According to r²SCAN+rVV10 shifted to the HSE06 gap, Cs₃Pd₂Br₇ (I4/mmm) has a long-wavelength refractive index of 3.08, a high-frequency dielectric constant of 9.48, a n(589 nm) of 2.40, a double refraction at long wavelengths of 0.856, a birefringence Δn at 589 nm of 0.265 and an optical absorption edge at 1 μm⁻¹ (direct transitions only) of 1.62 eV.
According to r²SCAN+rVV10, InGaAl2Cl8 (P-3m1) has an n-type DOS effective mass of 2.4 m0, a N_c at room temperature of 9.1e+19 per cm³, an energy separation to the next conduction band of 0.21 eV, an effective mass of a hole (m*_h) of 5.5 m0, an effective hole mass for density of states calculations of 7.3 m0 and a valence-band effective DOS at room temperature of 4.9e+20 per cm³.
According to r2SCAN meta-GGA, ZrRuPtZn (F-43m) has a L* value of 73, a CIELAB a* of 3, a b* (CIELAB color) of -3 and a CIE 1976 a,b chroma of 4.
According to r2SCAN meta-GGA, SmCdB5O10 (P21/c) (remark: 4f levels left out) has a calculated smallest valence-to-conduction band separation at the same k-point of 5.42 eV.